{"formula": "gas-phase oxidative-addition reaction [Rh(acac)(CO)] + HI → [RhH(acac)I(CO)]", "case": "acac: acetylacetonate", "xc": "ωB97X-D3(BJ)", "I–H distance in the product (broken bond) [Å]": 2.89, "Mayer bond order (MBO) of the cleaved I–H bond in the product": 0.03, "Rh-I distance in the product (new bond) [Å]": 2.57, "Mayer bond order (MBO) of the newly formed Rh–I bond in the product": 1.01, "Rh-H distance in the product (new bond) [Å]": 1.49, "Mayer bond order (MBO) of the newly formed Rh–H bond in the product": 0.95}
{"formula": "a-Al2O3 on monolayer MoS2", "case": "Al atom (bonded to 1 F at 1.66 Å and 3 O at 1.74 to 1.81 Å; bonded to the added F; 1.9 Å into the amorphous Al2O3 from the interface) at an O dangling bond (backed by one Al) with F in place of the O (charge 0; 0.8 Å into the amorphous Al2O3 from the interface) in a stack", "xc": "HSE06 ΔSCF on HSE06+D3(BJ) geometries", "remark": "atoms' shifts narrowly missed their lab check; one small model of the interface; the frozen core made Al's shifts 12% off in test molecules", "EB − ⟨EB⟩ for Al 2p (average taken inside the amorphous Al2O3 without the defect) [eV]": 0.88}
{"formula": "NiAs2", "sg": "Pbca", "case": "r²SCAN geometry, a < b < c setting", "xc": "LAK", "G/A (ballistic) across (111) [×10¹⁵ S/m²]": 0.104}
{"formula": "aqueous conversion of [Bi(H2PO4)(OH)(H2O)4]⁺ (pentagonal pyramidal, singlet, ligand bound by 1 phosphoryl O, protonated at phosphoryl O ×2) to [Bi(H2PO4)(OH)(H2O)3]⁺ (square pyramidal, singlet, ligand bound by 1 phosphoryl O, protonated at phosphoryl O ×2)", "case": "balanced by liquid water; ligand, in any protonation state: phosphate", "xc": "LC-ωPBE-D3(BJ)/SMD//B3LYP-D4 with no outer waters", "remark": "not checked against measurements", "ΔG° at 25 °C [kJ mol⁻¹]": -4.0}
{"formula": "reaction tmeda* → CH3N(CH2)CH2CH2N(CH3)CH3* + H* on Co/Si-terminated CoSi(100)", "case": "tmeda: tetramethylethylenediamine", "xc": "rev-vdW-DF2", "carbon-hydrogen distance in the activated complex (bond being broken) [Å]": 1.52, "magnitude of the imaginary frequency at the transition state in the rigid-slab approximation [cm^-1]": 815, "net Bader charge on the adsorbate in the activated complex [e]": -0.20, "ZPE correction to Ea,fwd [eV]": -0.15}
{"formula": "gas-phase reaction MoOCl4 + C6H5OH → MoO(OC6H5)Cl3 + HCl", "case": "second reactant: a molecular model of a phenolic hydroxyl; surface modeled: an oxidised carbon mask, or a resist", "xc": "ωB97X-D3(BJ)", "internuclear separation of the reacting Mo–Cl bond in the first reactant [Å]": 2.27, "Mayer bond order in reactant 1 of the Mo–Cl bond involved in the reaction": 1.09, "Hirshfeld atomic charge on molybdenum in reactant 1 [e]": 0.82, "r(H-O) for the reacting bond of reactant 2 [Å]": 0.96, "MBO of the reacting H–O bond in reactant 2": 0.96}
{"formula": "Mg3TiNi2", "sg": "Fd-3m", "case": "r2SCAN-optimized geometry", "xc": "r2SCAN + Boltzmann transport with a constant mean free path", "remark": "this method missed its lab check", "nH(295 K) from the magnitude of the mean Hall coefficient [×10²² cm⁻³]": 2.24, "μH/λ at 295 K (mean free path λ in nm) [cm²/(V s)]": 1.23}
{"formula": "freestanding (100) film of orthorhombic TiO2 (brookite, space group Pbca) with a thickness of 6 cation layers", "case": "Miller indices referred to a 9.2 × 5.4 × 5.1 Å cell, 1 H2O adsorbed per 28 Å² surface cell on each side", "xc": "HSE06 on r2SCAN+rVV10 geometries", "remark": "not checked against measurements; these methods wrongly put other TiO2 phases below rutile", "ΔE vs. bulk rutile (P42/mnm) + free H2O at 0 K [meV per cation]": 54.4, "bulk transformation energy from rutile (P42/mnm) to the polymorph from which the slab was cut [meV per cation]": -41.7}
{"formula": "gaseous AlI", "case": "name: aluminium monoiodide", "xc": "PBE0-D3(BJ)//ωB97X-D3(BJ)", "remark": "not checked against measurements", "VEA [eV]": 0.43, "adiabatic electron affinity Eea [eV]": 0.59, "anion VDE [eV]": 0.63}
{"formula": "amorphous Ga-Zn oxide (Ga:Zn = 1:5)", "case": "Ga atom (bonded to 4 O; to 5 O without the defect; 2.40 Å from the defect) at an O vacancy (charge +2; the missing O was bonded to 1 Ga and 3 Zn; nearest metals Zn at 2.1 Å, Zn at 2.2 Å, Zn at 2.3 Å, Ga at 2.4 Å and Zn at 3.5 Å)", "xc": "HSE06 on r2SCAN geometries", "remark": "such values missed their lab check; a learned potential made the glass; includes a lasting rearrangement of the glass; the sign means little, as η is near 1", "C_Q (e²qQ/h) of ⁷¹Ga [MHz]": 13.1}
{"formula": "amorphous phase of InGaZnO4 (270 K/ps quench)", "case": "Ga atom (bonded to 4 O; 3.22 Å from the defect) at an O vacancy (charge +2; the missing O was bonded to 2 In and 1 Ga; nearest metals In at 2.6 Å, In at 2.6 Å, Zn at 2.8 Å, In at 2.9 Å and Ga at 3.1 Å)", "xc": "LAK on r2SCAN geometries", "remark": "such values missed their lab check; a learned potential made the glass; the sign means little, as η is near 1", "C_Q (e²qQ/h) of ⁷¹Ga [MHz]": 23.7}
{"formula": "Si0.5Ge0.5(100), with OH on each dimer's Si and H on its Ge, on alternate sides of the row, after replacing 3.3 OH per nm² by F", "case": "reaction OH(surface) + HF(g) → F(surface) + H2O(g), surface unit cell of 1.23 nm²", "xc": "RPBE//r2SCAN+rVV10", "remark": "r2SCAN+rVV10 missed its lab check on metals; one random arrangement of the alloy", "coverage-averaged reaction energy, 0 → this coverage [eV]": -0.44, "avg. reaction energy, initial coverage 2.4 nm⁻², final coverage as stated [eV]": -0.42}
{"formula": "amorphous In-Ga-Zn oxide (In:Ga:Zn = 1:3:6)", "case": "O atom (neighbours Ga at 1.85 Å (which has 4 O), Ga at 1.85 Å (3 O), In at 2.19 Å (4 O); 2.29 Å from the defect) at an O vacancy holding one H (charge 0; as H on metal; the missing O was bonded to 2 In, 1 Ga and 1 Zn; nearest metals In at 1.9 Å, Zn at 2.0 Å, Ga at 2.6 Å, In at 2.6 Å and Zn at 3.0 Å)", "xc": "HSE06 on r2SCAN geometries", "remark": "not checked against measurements; a learned potential made the glass; this form is never the stable one in HSE06", "one-third of the trace of the ¹⁷O hyperfine tensor [MHz]": -42.5, "smallest-magnitude principal value of the ¹⁷O hyperfine tensor [MHz]": -33.1, "¹⁷O hyperfine principal value (intermediate in magnitude) [MHz]": -33.7, "¹⁷O hyperfine principal value (largest in magnitude) [MHz]": -60.7}
{"formula": "α-Al2O3", "case": "Ir incorporated on the Al sublattice, M_tot = 1 μ_B at q = -3, M_tot = 0 μ_B at q = -4", "xc": "HSE06 hybrid DFT", "remark": "one charge is never the lowest (negative U); an unsure charge correction; such energies were too low in their lab check", "vertical excitation energy from the defect level to the CBM, initial charge state -4 [eV]": 3.62, "vertical optical emission energy, defect to valence band, charge -4 before capture [eV]": 4.50}
{"formula": "Ge", "case": "complex of a H interstitial and substitutional P, at the measured lattice, charge 0, C3v symmetry, local vibrational mode: the 3rd highest of 4, 2-fold degenerate", "xc": "RPBE", "remark": "the structure may be metastable in r2SCAN", "harmonic vibrational frequency (64-site supercell, single k-point) [cm^-1]": 329}
{"formula": "CH2CHC(O)CHCHCHC* + O* → CH2CHC(O)CHCCHC* + OH* on Ni(111)", "xc": "RPBE//rev-vdW-DF2", "remark": "close to its periodic image, so may depend on the cell's size", "ETS − EIS, with the reactants adsorbed separately as the initial state [eV]": 1.55}